Simulation summary

ordered SrIn0.5Ga1.5 in Fmmm by r²SCAN -> partial DOS of Sr 4d states at E_F per eV and Sr atom 0.41, partial DOS of In 5s states at E_F per eV and In atom 0.007, partial DOS of In 5p states at E_F per eV and In atom 0.44, partial DOS of Ga 4s states at E_F per eV and Ga atom 0.007, partial DOS of Ga 4p states at E_F per eV and Ga atom 0.37
MgSc3C in Pmmm by r²SCAN -> formation enthalpy -0.37 eV atom⁻¹